{"formula": "Ta2CSe", "sg": "P-6m2", "xc": "PBE", "lowest ω_opt(Γ) (< 0 if imaginary) [cm⁻¹]": 133.5}
{"formula": "Sn3S2Se4", "sg": "Cm", "xc": "PET-OMat-S+D3(BJ) (machine-learned potential)", "lowest ω_opt(Γ) (< 0 if imaginary) [cm⁻¹]": 57.29}
{"formula": "MoCoNiCu", "sg": "I-4m2", "xc": "PET-OMat-S (machine-learned potential)", "lowest ω_opt(Γ) (< 0 if imaginary) [cm⁻¹]": 167.3}
{"formula": "MgSiO₃", "sg": "C2/m", "xc": "rigid-ion Morse (force field)", "lowest ω_opt(Γ) (< 0 if imaginary) [cm⁻¹]": -166.3}
{"formula": "ordered TlCl₀.₅Br₀.₅", "sg": "R3̄m", "xc": "PET-MAD-S 1.6 (machine-learned potential)", "lowest ω_opt(Γ) (< 0 if imaginary) [cm⁻¹]": 32.84}
{"formula": "Ga₃Al₂As₄Sb", "sg": "R3m", "xc": "PBEsol", "lowest ω_opt(Γ) (< 0 if imaginary) [cm⁻¹]": 41.18}
{"formula": "InGaNAs", "sg": "P3m1", "xc": "PET-OMat-S (machine-learned potential)", "lowest ω_opt(Γ) (< 0 if imaginary) [cm⁻¹]": 71.22}
{"formula": "ordered Ga₀.₂Al₀.₈P", "sg": "I4̄", "xc": "PET-OMat-S (machine-learned potential)", "lowest ω_opt(Γ) (< 0 if imaginary) [cm⁻¹]": 134.8}
{"formula": "TiCu", "sg": "P6̄m2", "xc": "PBE", "lowest ω_opt(Γ) (< 0 if imaginary) [cm⁻¹]": 117.5}
{"formula": "InAlPSb", "sg": "P3m1", "xc": "PET-OMat-S (machine-learned potential)", "lowest ω_opt(Γ) (< 0 if imaginary) [cm⁻¹]": 49.62}
{"formula": "CoPdNiSi₆", "sg": "Imm2", "xc": "MACE-MPA-0 (machine-learned potential)", "lowest ω_opt(Γ) (< 0 if imaginary) [cm⁻¹]": 78.78}
{"formula": "InAlO₃", "sg": "R3c", "xc": "SevenNet-l3i5 (machine-learned potential)", "lowest ω_opt(Γ) (< 0 if imaginary) [cm⁻¹]": 145.3}
{"formula": "HfMoFe2Sb2", "sg": "R3m", "xc": "PET-OMat-S (machine-learned potential)", "lowest ω_opt(Γ) (< 0 if imaginary) [cm⁻¹]": 115.2}
{"formula": "WGeSi", "sg": "Cmcm", "xc": "PET-MAD-S 1.6 (machine-learned potential)", "lowest ω_opt(Γ) (< 0 if imaginary) [cm⁻¹]": 146.7}
{"formula": "CdHgZn₂S₄", "sg": "P3m1", "xc": "PET-OMAD-S (machine-learned potential)", "lowest ω_opt(Γ) (< 0 if imaginary) [cm⁻¹]": 29.70}
{"formula": "ZrNb2", "sg": "Fmmm", "xc": "ADP (force field)", "remark": "doubtful: it relaxed to a cell whose proportions differ from the given one's by over 8%", "lowest ω_opt(Γ) (< 0 if imaginary) [cm⁻¹]": 80.33}
{"formula": "TiTa₂Si₆", "sg": "C222", "xc": "PBE", "lowest ω_opt(Γ) (< 0 if imaginary) [cm⁻¹]": 102.2}
{"formula": "LiNiCdIn", "sg": "F4̄3m", "xc": "PET-OMat-S (machine-learned potential)", "lowest ω_opt(Γ) (< 0 if imaginary) [cm⁻¹]": 122.6}
{"formula": "HgSnN₂", "sg": "P3m1", "xc": "PET-OMat-S (machine-learned potential)", "lowest ω_opt(Γ) (< 0 if imaginary) [cm⁻¹]": 48.28}
{"formula": "YTaO₄", "sg": "P2₁", "xc": "SevenNet-0 (machine-learned potential)", "lowest ω_opt(Γ) (< 0 if imaginary) [cm⁻¹]": 90.98}
{"formula": "Sb4S3Te3", "sg": "C2/m", "xc": "PET-OMat-S (machine-learned potential)", "remark": "doubtful: it relaxed to a cell whose proportions differ from the given one's by over 8%", "lowest ω_opt(Γ) (< 0 if imaginary) [cm⁻¹]": 27.57}
{"formula": "CdHgSTe", "sg": "P3m1", "xc": "PBEsol", "lowest ω_opt(Γ) (< 0 if imaginary) [cm⁻¹]": 24.07}
{"formula": "YPbPS", "sg": "P4/mmm", "xc": "PET-OMAD-S (machine-learned potential)", "lowest ω_opt(Γ) (< 0 if imaginary) [cm⁻¹]": 51.12}
{"formula": "In5P2As3", "sg": "R3m", "xc": "PBE", "lowest ω_opt(Γ) (< 0 if imaginary) [cm⁻¹]": 31.87}
{"formula": "TiCrSi₂", "sg": "Imm2", "xc": "MACE-MPA-0 (machine-learned potential)", "lowest ω_opt(Γ) (< 0 if imaginary) [cm⁻¹]": -47.96}
{"formula": "InGa4PSb4", "sg": "Cm", "xc": "SevenNet-0 (machine-learned potential)", "lowest ω_opt(Γ) (< 0 if imaginary) [cm⁻¹]": 40.41}
{"formula": "CdHgZnS₃", "sg": "P3m1", "xc": "PET-MAD-S 1.6 (machine-learned potential)", "lowest ω_opt(Γ) (< 0 if imaginary) [cm⁻¹]": 27.21}
{"formula": "Hf5Zr", "sg": "P-6m2", "xc": "PBEsol", "lowest ω_opt(Γ) (< 0 if imaginary) [cm⁻¹]": 35.64}
{"formula": "Sr₂HfZrN₄", "sg": "C2/m", "xc": "PET-OMAD-S (machine-learned potential)", "lowest ω_opt(Γ) (< 0 if imaginary) [cm⁻¹]": 84.08}
{"formula": "TaSiC₂", "sg": "P6₃mc", "xc": "SevenNet-l3i5 (machine-learned potential)", "lowest ω_opt(Γ) (< 0 if imaginary) [cm⁻¹]": 53.91}
{"formula": "TiNbGe₄", "sg": "F222", "xc": "PBE", "lowest ω_opt(Γ) (< 0 if imaginary) [cm⁻¹]": 89.01}
{"formula": "ordered ZnS₀.₈Te₀.₂", "sg": "I4̄m2", "xc": "Stillinger-Weber (force field)", "lowest ω_opt(Γ) (< 0 if imaginary) [cm⁻¹]": 52.02}